BaAu4Sn12 (space group Im-3, No. 204)
functional: DFT (r2SCAN)
G-modulus: 27.2 GPa
modulus of elasticity: 71.9 GPa
Poisson's ratio: 0.32
density: 8.64 g/cm³
bulk modulus (K): 67.0 GPa
AU: 0.16